Simulation summary

| Crystal | Space group | Case | Theory | Remark | Result |
|---|---|---|---|---|---|
| SeO2 | Ama2 | - | WC | - | calculated lowest direct bandgap 3.715 eV |
| CaLa2Zn | P4mm | - | DFT (r2SCAN) | - | bulk resistivity × MFP, basal plane 12.69 10⁻¹⁶ Ω m²; ρ_0 × λ (∥ c) 19.03 10⁻¹⁶ Ω m² |
| Sc4PdNi2Cu | R-3m | +3% shear strain between [0001] and [1-100] | PET-OMAD-S (machine-learned potential) | - | E_strain 1.775 meV atom⁻¹; σ_shear 1.185 GPa |
| YRhPO | P4/nmm | - | PBEsol+DMFT | - | maximum long-time d-shell magnetic moment in the paramagnetic phase 0.120 μB; highest instantaneous on-site magnetic moment of the d electrons 1.205 μB; mass enhancement m*/m 1.113 |
| Sn3Pb5O12 | P1 | +1% biaxial strain in the (001) plane, other dimensions held | DFT (PBEsol) | without LO-TO splitting | highest optical phonon frequency at Γ 590 cm^-1 |
| Hf3ZrZn2N2 | Cm | - | DFT (r2SCAN) | - | crystal density 10.50 g cm⁻³; mean nearest-neighbour (NN) spacing 2.383 Å; cell length a 13.84 Å; unit-cell edge length b 3.236 Å; c-axis lattice parameter 5.596 Å; conventional unit cell angle β 97.46 deg |
| NbRh2Hg | Fmmm | - | DFT (PBEsol) | - | near-Fermi-level density of states (DOS, window half-width ≈ 0.4 eV) 0.454 states/eV per atom; ω_max(Γ) of the simulation cell 215.9 cm^-1 |
| InGaScP3 | P63mc | - | PET-MAD-S 1.6 (machine-learned potential) | - | Hill-averaged shear modulus G_H 18.28 GPa; E_Hill 50.44 GPa; C11 106.4 GPa; C12 50.96 GPa; C13 44.46 GPa; C33 138.2 GPa |